First-principles data

Cu (Fm-3m), cleavage through a sheet of Cd on Cu sites in the (100) plane, 3.92 Cd per nm² or 1 per 4 primitive cells of the plane, neutral cell, cut between atomic planes 1.79 Å apart, with Cd in the crystal before cleaving
functional: r²SCAN
Bader charge of Cd: 0.19 e
shortest Cd-Cu distance: 2.527 Å
expansion normal to the sheet: 0.27 Å

Ga-N bond breaking by H<sub>3</sub>PO<sub>4</sub>(aq) in GaN modeled as a GaF<sub>2</sub>(H<sub>2</sub>O)-NHGa(OH)<sub>2</sub>(H<sub>2</sub>O) cluster, 3 added explicit waters, c(etchant) = 1 mol/L, via initial addition of the new group to the metal
functional: r2SCAN-D4/SMD//B3LYP-D4
remark: this method missed its lab check; the metal has fewer neighbors than in many solids, so may react far more easily than its film; the metal may hold too few waters; ωB97M-V's barriers on metals are below measured ones; forms with a further bridge, which can be much lower, were left out
Gibbs energy barrier at 25 °C (largest rise from the reactants or any minimum reached first): 65.7 kJ/mol
log10 of the Eyring rate per bond in s⁻¹ (25 °C, 1 mol/L of etchant): 1.3

Mg diffusion along the coincidence-site-lattice interface between Mo(110) and Ti-terminated TiN(111), surface cell ratio 14:13, misorientation 0.8°, ε1 = 0.2% and ε2 = -2.7% in TiN
functional: r²SCAN
remark: this method missed its lab check; an idealized interface
energy of the substitutional Mg above the most stable state of Mg there: 0.00 eV
energy of the pair of substitutional Mg and a vacancy on Mo sites above the most stable state of Mg there: 2.51 eV
energy of the Mg interstitial or interstitialcy above the most stable state of Mg there: 4.77 eV

amorphous In-Ga oxide (In:Ga = 1:2), Ga atom (bonded to 5 O at 1.83 to 1.99 Å), defect-free, quenched sample 6
functional: r2SCAN with semicore states
remark: such values missed their lab check; a learned potential made the glass; the sign means little, as η is near 1
quadrupole coupling C_Q of ⁷¹Ga: 15.6 MHz

Q³ α-cristobalite SiO<sub>2</sub>(101) surface (4.9 SiOH nm⁻²), band of the C-C stretch of CH bonded to two C and Hf (the higher in wavenumber of 2 such; 4 modes per cell) at the reacting site after the step O-H* + HfCp2Me2 → O-Hf(C5H5)2Me* + CH4, supercell cross-section 1.6 nm²
functional: r2SCAN+rVV10
remark: such values missed their lab check in r2SCAN+rVV10; the product may have lower forms
harmonic wavenumber of the band's lowest mode: 1391 cm-1
harmonic wavenumber of the band's highest mode: 1399 cm-1

SiI<sub>2</sub>CH<sub>2</sub>CHCH<sub>2</sub>(ads) → CH<sub>2</sub>CHCH<sub>2</sub>(ads) + SiI<sub>2</sub>(ads) on NiSi(010) (Ni–Si termination, axis order b < a < c)
functional: rev-vdW-DF2
remark: this method missed its lab check; further bonds break past the saddle
activation barrier from the adsorbed reactant: 1.42 eV

H-terminated Si(001)-(2×1) except at the reaction site, reaction GeCl4(g) → GeCl3* + Cl* (dissociative adsorption) at neighbouring atoms of two dimers in one row (bare Si and bare Si), periodic surface cell, 2.36 nm²
functional: transition-state theory on RPBE//r2SCAN+rVV10
remark: r2SCAN+rVV10 missed its lab check on barriers; a lower path may exist
log10 of the rate of crossing the barrier in s⁻¹ (from the gas at 1 Torr, per free site, 400 °C): -3.7
log10 of the rate of crossing the barrier in s⁻¹ (from the gas at 1 Torr, per free site, 600 °C): -2.4
log10 of the rate of crossing the barrier in s⁻¹ (from the gas at 1 Torr, per free site, 800 °C): -1.5
log10 of the rate of crossing the barrier in s⁻¹ (from the gas at 1 Torr, per free site, 1000 °C): -0.9

BCl3 adsorbed on GaN(10-10), with one F on each top Ga and one H on each top N, coverage 1.01 per nm², intact
functional: r2SCAN+rVV10
remark: at best metastable, as a reacted form is lower in r2SCAN+rVV10
deformation energy of the surface: 0.01 eV
deformation energy of the adsorbate: 0.02 eV
interaction energy of the deformed adsorbate and surface: -0.56 eV
nonlocal dispersion term of the adsorption energy: -0.30 eV
zero-point energy change on adsorption: 0.01 eV
highest harmonic wavenumber of the adsorbate: 969 cm-1

amorphous oxide with a metal composition of In:Ga:Zn = 2:1:3, O atom (bonded to 3 In and 1 Zn; 3.77 Å from the defect) at an O vacancy holding one H (charge -1; as H on metal; the missing O was bonded to 2 In and 2 Zn; nearest metals Zn at 1.8 Å, Zn at 1.9 Å, In at 2.4 Å, In at 3.1 Å and Zn at 3.5 Å)
functional: r²SCAN
remark: not checked against measurements; a learned potential made the glass; the structure isn't a minimum in HSE06; it may ionize in a larger cell; metals trap two of the electrons, and in HSE06 such forms are almost never as stable as charge +1; without the cell's charged background, about 0.2 eV higher per unit of positive charge; with the core hole its sign may differ
initial-state O 1s binding-energy shift (relative to its element's mean in the defect-free film): 0.08 eV
initial-state O 1s binding-energy shift (relative to the same atom without the defect): 0.13 eV

In vacancy near the interface of Al<sub>2</sub>O<sub>3</sub> on In-terminated InP(001), 0.2 Å from interface 1 toward the InP bulk, top cation-terminated (001) InP/Al<sub>2</sub>O<sub>3</sub> boundary, bonds to 3 O + 2 P
functional: HSE
remark: one site in one model; the defect moves or rebonds away from this site; this method missed its lab check
isotropic P-31 hyperfine coupling of the atom with the most spin (charge state +2): 1381.6 MHz

C (Fd-3m), vanadium (V, which isn't a vacancy) on C's site, charge -1, spin 1, about Td symmetry, nucleus: C with 4 C at 1.49 to 1.56 Å, 2.57 Å from the atom with the most spin, mean of 12 alike
functional: DD-PBE0 on HSE06 geometries
isotropic ¹³C hyperfine coupling a: 18.7 MHz
axial ¹³C hyperfine coupling b (A∥ = a + 2b): 1.36 MHz
net spin on the atom (in its Voronoi cell): 0.018 electrons

In-Ga-O in the amorphous phase (In:Ga at. ratio 3:1), O atom (bonded to 4 In; 3.56 Å from the defect) at an O vacancy holding one H (charge +1; as H on metal; the missing O was bonded to 3 In and 1 Ga; nearest metals In at 2.0 Å, In at 2.4 Å, Ga at 2.5 Å, In at 2.6 Å and In at 2.8 Å)
functional: HSE06 on r2SCAN geometries
remark: such values missed their lab check; a learned potential made the glass; includes a lasting rearrangement of the glass; the sign means little, as η is near 1
quadrupole coupling C_Q of ¹⁷O: 2.08 MHz